Crystal & Space group & Functional & Bulk modulus [GPa] \\
\hline
Ti₂WAl₉ & Fmmm & PET-OMat-S (machine-learned potential) & 121 \\
LaYAl₂ & P4/mmm & PET-OMat-S (machine-learned potential) & 56 \\
Co₂NiPt₂Cu & I4/mmm & EAM (force field) & 192 \\
VWPt₂ & Cmmm & SevenNet-0 (machine-learned potential) & 311 \\
W₂Mo₂Ge₃Si₅ & P4mm & SevenNet-l3i5 (machine-learned potential) & 219 \\
ordered Cd₀.₂Zn₀.₈Te & P3m1 & PET-OMat-S (machine-learned potential) & 41 \\
Ti₂NbSi₂ & P4/mbm & SevenNet-l3i5 (machine-learned potential) & 160 \\
HfZrPd₂Cu₂Al₂ & P-4m2 & PBEsol & 157 \\